First-principles data

At the DFT-r2SCAN level, Li3TaO4 in Pmn21 shows a heat of formation of -2.7 eV atom⁻¹.